First-principles data

gaseous Mo(C4H6), name: (butadiene)molybdenum
functional: binary-encounter-Bethe (BEB) theory on Hartree-Fock orbitals with an ωB97M-V threshold
remark: not checked against measurements; Hartree-Fock's electronic state may differ from DFT's; a ground state's spin is unsure
total ionisation cross section σ_ion for 50 eV electrons: 16.8 Å²
total ionisation cross section σ_ion for 70 eV electrons: 17.2 Å²
total ionisation cross section σ_ion for 100 eV electrons: 16.4 Å²
total ionisation cross section σ_ion for 200 eV electrons: 12.8 Å²
total ionisation cross section σ_ion for 500 eV electrons: 7.39 Å²
total ionisation cross section σ_ion for 1000 eV electrons: 4.46 Å²

gaseous HfCp2(NH2), name: amidobis(cyclopentadienyl)hafnium
functional: binary-encounter-Bethe (BEB) theory on Hartree-Fock orbitals with an ωB97M-V threshold
remark: not checked against measurements; Hartree-Fock's electronic state may differ from DFT's
total ionisation cross section σ_ion for 50 eV electrons: 28.1 Å²
total ionisation cross section σ_ion for 70 eV electrons: 29.4 Å²
total ionisation cross section σ_ion for 100 eV electrons: 28.4 Å²
total ionisation cross section σ_ion for 200 eV electrons: 22.3 Å²
total ionisation cross section σ_ion for 500 eV electrons: 13.0 Å²
total ionisation cross section σ_ion for 1000 eV electrons: 7.87 Å²